First-principles data

crystal & symmetry & system & theory & remark & result & measured \\
\hline
Co$_{2}$TaTiSi$_{2}$ & Pmn2$_{1}$ & - & PBEsol & - & mean density of states in a window of roughly ±0.4 eV centred on E$_{F}$ 0.642 states/eV per atom & - \\
wurtzite aluminium phosphide & - & - & PBEsol & - & computed VBM–CBM gap 1.82 eV & AlP (phase not stated): band gap = 2.5 eV (at 0 or 4 K) \\
TiPt$_{6}$Si$_{2}$ & P3 & $\mathrm{Sb_{Si}}$ (site 1 of 2), substituted fraction x = 1/6 & PET-OMat-S (machine-learned potential) & - & substitution energy E$_{sub}$ 1.18 eV & - \\
Tl$_{3}$TaSe$_{4}$ (thallium tantalum selenide) & I$\bar{4}$3m & - & PBEsol & - & unit-cell parameter a 7.808 angstrom; D$_{calc}$ 7.745 g/cc; average nearest-neighbor distance ⟨d$_{NN}$⟩ 2.695 angstrom; average distance between Ta and its 4 nearest neighbours 2.397 angstrom & - \\
Cd2SiO4 & Pbam & (010) surface, 14.6 Å film & PBE & - & average nearest-neighbor distance ⟨d$_{NN}$⟩ 1.940 angstrom; slab thickness between the outermost nuclei 12.94 angstrom; shortest interatomic distance 1.751 angstrom & - \\
ordered Ga$_{0.5}$In$_{0.5}$P$_{0.5}$Sb$_{0.5}$ & R3m & (11$\bar{2}$0)-oriented surface, 6.4 Å slab & PBE & doubtful: it includes the strain energy of another functional's geometry & surface formation energy 0.51 J/m² & - \\
ordered In$_{0.5}$Ga$_{0.25}$Al$_{0.25}$N & P3m1 & neutral $\mathrm{Ga_{In}}$ (site 2 of 2), 32-site supercell, all Δμ = 0 relative to the elemental phases & revPBE & doubtful: it includes the strain energy of another functional's geometry & formation enthalpy -1.79 eV & - \\
WBa$_{2}$TeO$_{8}$ & I$\bar{4}$ & - & PBEsol & - & shear sound speed (polycrystalline) 2.024 km/s; elastic-constant Debye temperature T$_{D}$ 265.0 K & - \\